Calculated properties

We ran DFT (PBEsol) on Rb2ThAu2Te4 (#12) (remark: doubtful) and found that its average electronic part of the relative permittivity is 8.185 and its static refractive index n(0) averaged over directions is 2.861.

When ordered Sr0.2Ca0.8O (#12) is calculated with r²SCAN+D4, the average electronic part of the relative permittivity is 3.528 and the static refractive index n(0) averaged over directions is 1.878.

When Ag2ScF5 (#71) (pressure: 6 GPa) is calculated with N12, the average electronic part of the relative permittivity is 2.964 and the static refractive index n(0) averaged over directions is 1.722.

When Cu2ZnSiSSe3 (Cm) is calculated with DFT (PBEsol) (remark: doubtful), the average electronic part of the relative permittivity is 9.611 and the static refractive index n(0) averaged over directions is 3.100.

When Ac2NOCl (#156) is calculated with DFT (PBEsol), the average electronic part of the relative permittivity is 5.055, the static refractive index n(0) averaged over directions is 2.248 and the birefringence (ne − no) is -0.057.

When unstrained KNbO3 (Amm2) is measured, the electronic permittivity is 4.69 and the refractive index is 2.2 (single crystal, at 633 nm). When orthorhombic perovskite potassium niobate (biaxial ε∥ = -1.6%, (010) plane) is calculated with DFT (LDA), the average electronic part of the relative permittivity is 5.403 and the static refractive index n(0) averaged over directions is 2.325.

When NaGeAs (#160) is calculated with DFT (PBEsol) (remark: doubtful), the average electronic part of the relative permittivity is 12.68, the average lattice thermal conductivity at 300 K is 4.247 W m-1 K-1, the lattice thermal conductivity κ⊥ (normal to c) at 300 K is 5.455 W m-1 K-1, the isotropic average of the lattice thermal conductivity tensor at 300 K in the absence of isotopic disorder is 4.338 W m-1 K-1 and the static refractive index n(0) averaged over directions is 3.561.

We ran GAM on Ba2AlO3Br (#129) and found that its average electronic part of the relative permittivity is 3.808, its static refractive index n(0) averaged over directions is 1.951 and its birefringence (ne − no) is -0.029.

When SnSi3GeO9 (#5) is calculated with DFT (r2SCAN), the average electronic part of the relative permittivity is 3.362 and the static refractive index n(0) averaged over directions is 1.833.

We ran r²SCAN+D4 on Mg2Si2P3Bi (#5) (remark: doubtful) and found that its average electronic part of the relative permittivity is 9.548 and its static refractive index n(0) averaged over directions is 3.090.

We ran DFT (PBEsol) on TiSi4C5 (#156) (remark: doubtful) and found that its average electronic part of the relative permittivity is 9.858, its average lattice thermal conductivity at 300 K is 128.6 W m-1 K-1, its lattice thermal conductivity κ⊥ (normal to c) at 300 K is 175.5 W m-1 K-1, its lattice thermal conductivity κL along c at 300 K is 34.75 W m-1 K-1, its isotropic average of the lattice thermal conductivity tensor at 300 K in the absence of isotopic disorder is 145.5 W m-1 K-1 and its static refractive index n(0) averaged over directions is 3.140.

We ran DFT (PBEsol) on InBi3Sb4O12 (#1) and found that its average electronic part of the relative permittivity is 5.670 and its static refractive index n(0) averaged over directions is 2.381.

We ran DFT (PBEsol) on Na2BaSnO4 (#121) and found that its average electronic part of the relative permittivity is 3.587, its static refractive index n(0) averaged over directions is 1.894 and its birefringence (ne − no) is 0.013.

We ran DFT (PBEsol) on Li2PbGeS3Se (#8) (+2% biaxial strain in (010), no Poisson relaxation) and found that its average electronic part of the relative permittivity is 8.030 and its static refractive index n(0) averaged over directions is 2.834.

When HfTi2SiC4 (P3m1) (+0.8% biaxial strain in the (0001) plane) is calculated with DFT (r2SCAN) (remark: doubtful), the average electronic part of the relative permittivity is 14.12 and the static refractive index n(0) averaged over directions is 3.758.

As measured, SnO2 (P42/mnm) has an electronic permittivity of 3.9 (rutile) and a refractive index of 2.04 (cassiterite, at 589 nm, mean over polarisations). We ran DFT (PBEsol) on rutile tin dioxide (#136) (remark: doubtful) and found that its average electronic part of the relative permittivity is 4.700 and its static refractive index n(0) averaged over directions is 2.168.